{"compound": "Ta5TiN6", "space_group": "No. 44", "method": "PET-MAD-S 1.6 (machine-learned potential)", "ΔEf [eV atom⁻¹]": -1.38}
{"compound": "TaNbGe3As", "space_group": "No. 8", "method": "RPA@r2SCAN", "ΔEf [eV atom⁻¹]": -0.11}
{"compound": "SbInS3", "space_group": "R3c", "method": "PET-OMat-S (machine-learned potential)", "ΔEf [eV atom⁻¹]": -0.36}
{"compound": "niobium(II) sulfide", "space_group": "No. 187", "method": "r²SCAN", "ΔEf [eV atom⁻¹]": -1.08}
{"compound": "Rb2NaBaF6", "space_group": "No. 225", "method": "LAK", "remark": "doubtful: it includes the strain energy of another functional's geometry", "ΔEf [eV atom⁻¹]": -2.94}
{"compound": "HfRuNiAl", "space_group": "No. 216", "method": "mBEEF", "ΔEf [eV atom⁻¹]": -0.76}
{"compound": "CdNSe3", "space_group": "No. 148", "method": "vdW-DF-cx", "remark": "doubtful: it includes the strain energy of another functional's geometry", "ΔEf [eV atom⁻¹]": 0.19}
{"compound": "PdAuIn", "space_group": "Imma", "method": "BLYP", "ΔEf [eV atom⁻¹]": -0.29}